Mo3Al (Pm-3n), free-standing 0.64 nm diameter [110] nanowire, 15 atoms per repeat, as Al4Mo11, in a competing spin state with moments of up to 0.05 μB that sum to 0.29 μB / r²SCAN / energy per 15-atom cell relative to the nonmagnetic state -0.003 eV